| Formula | Symmetry | Functional | p-type doping limit above the VBM [eV] | Depth of the n-type pinning level below the bottom of the conduction band [eV] |
|---|---|---|---|---|
| ordered Sn0.5Ge0.5O2 | Cmmm | the study of doping limits (r2SCAN, against HSE06's band edges) | 0.89 | -1.83 |